First-principles data

Compound  Symmetry  Case  Method  Remark  Result
LaRhSi₂(001) slab  Cmcm, No. 63  8.4-Å-thick slab  HSE12s+SOC  -  density of states within about 0.2 eV of the Fermi energy 0.432 states/eV per atom
SrIrGe₃(100) slab  I4mm, No. 107  8.9-Å-thick slab  DFT-HSE06  -  density of states within about 0.2 eV of the Fermi energy 0.375 states/eV per atom
In₂Ga₃N₃As₂  Cm, No. 8  -  DFT-HSE06  -  density of states within about 0.2 eV of the Fermi energy 0.045 states/eV per atom
Zr₃Ga₃Al(100) slab  C2/m, No. 12  9.7-Å-thick slab  DFT-HSE06  -  density of states within about 0.2 eV of the Fermi energy 0.339 states/eV per atom
BaCu₂Al(010) slab  Pmmn, No. 59  13.9-Å-thick slab  DFT-HSE06  doubtful  density of states within about 0.2 eV of the Fermi energy 0.455 states/eV per atom
RhPtGe₂(010) slab  Pmn2₁, No. 31  5.5-Å-thick slab  DFT-HSE06  -  density of states within about 0.2 eV of the Fermi energy 0.428 states/eV per atom
IrZn₂Ge  P6₃/mmc, No. 194  -  DFT-PBEsol  -  density of states within about 0.2 eV of the Fermi energy 0.199 states/eV per atom
Pu₂Pt(010) slab  Pnma, No. 62  8.2-Å-thick slab  DFT (LDA)  -  density of states within about 0.2 eV of the Fermi energy 4.923 states/eV per atom; spin polarization near EF 84.10 %; highest spin magnetic moment among all atomic sites 4.999 μ_B
ZrNiGe  Pnma  (010) surface, 7.7 Å film  OFR2  -  density of states within about 0.2 eV of the Fermi energy 0.836 states/eV per atom
BaAg₅Ga₂  Immm, No. 71  -  DFT-r2SCAN  -  density of states within about 0.2 eV of the Fermi energy 0.423 states/eV per atom
In2AlN2P  Imm2  (010) surface, 5.0 Å film  mBEEF  -  density of states within about 0.2 eV of the Fermi energy 0.194 states/eV per atom
PdAl₄Si(110) slab  I4₁/amd, No. 141  4.2-Å-thick slab  r2SCAN+SOC  -  density of states within about 0.2 eV of the Fermi energy 0.392 states/eV per atom
Rh₃Pt(100) slab  I4/mmm, No. 139  5.7-Å-thick slab  DFT-PBEsol  -  density of states within about 0.2 eV of the Fermi energy 1.658 states/eV per atom
Mn2ZrGe2  -  (100) film, about 8 Å thick (on the ordered crystal's own axes)  AM05  -  density of states within about 0.2 eV of the Fermi energy 0.855 states/eV per atom; spin polarization near EF -0.95 %; highest spin magnetic moment among all atomic sites 2.848 μ_B
VW2GeSi5  Fmm2  (100) surface, 4.5 Å film  DFT-PBEsol  -  density of states within about 0.2 eV of the Fermi energy 0.655 states/eV per atom
PdNi₅(11-20) slab  P-6m2, No. 187  6.3-Å-thick slab  DFT-PBEsol  -  density of states within about 0.2 eV of the Fermi energy 1.757 states/eV per atom; spin polarization near EF -75.28 %; highest spin magnetic moment among all atomic sites 0.814 μ_B